Computed values

Q: What does DFT-PBE give for the (010) facet of VGeO4 [No. 65] (12.9 Å film)?
A: The specific surface energy is 0.33 J m⁻².

Q: What does DFT-PBE give for the (10-10) facet of TaNbN2 [No. 164] (7.5 Å film) (remark: doubtful: it includes the strain energy of another functional's geometry)?
A: The specific surface energy is 2.15 J m⁻².